Computed values

Q: What does PET-OMat-S (machine-learned potential) give for Pb3S2Se (P-3m1)?
A: The lowest q = 0 optical phonon frequency ν_opt (minus sign if imaginary) is 32.86 cm-1.

Task: estimate the PW91 result for Hf₂GeSiO₈ (I4̄) (remark: doubtful).
Answer: directional harmonic mean hole mass ⟨1/mh*⟩⁻¹ 1.504 m_e

Task: estimate the PBE result for the (11-20) surface of Ga2SiTe (P3m1) (4.1 Å film).
Answer: surface formation energy 0.37 J/m2

Task: estimate the PBE result for Ta on the Nb site (Ta_Nb) in WNbCN (P3m1) (with 11.1% tantalum).
Answer: D(E) averaged from about 0.4 eV below to about 0.4 eV above EF 0.266 states/eV per atom